First-principles data

The reaction Cl* + H* → HCl(g) (recombinative desorption) at facing atoms of two dimer rows (Ge-Cl and Ge-H) on otherwise adsorbate-free Si(001)-(2×1) (slab model with a 2.36 nm² lateral cell) was studied in r2SCAN+rVV10, where its TS distance between the Cl and H atoms that become bonded equals 1.52 Å, its d(Ge–H) at the TS (bond cleaved) equals 1.92 Å, its d(Ge–Cl) at the TS (bond cleaved) equals 2.66 Å and its lower bound on the TS imaginary frequency equals 418 cm^-1.
The reaction Cl* + H* → HCl(g) (recombinative desorption) at neighbouring atoms of two dimers in one row (Si-Cl and Si-H) on otherwise H-covered Si(001)-2×1 at ε∥ = −3.0% (slab model with a 2.22 nm² lateral cell) was studied in r2SCAN+rVV10 (remark: the saddle may be that of another motion), where its TS distance between the Cl and H atoms that become bonded equals 1.29 Å, its d(Si–H) at the TS (bond cleaved) equals 4.04 Å, its d(Si–Cl) at the TS (bond cleaved) equals 2.71 Å and its lower bound on the TS imaginary frequency equals 161 cm^-1.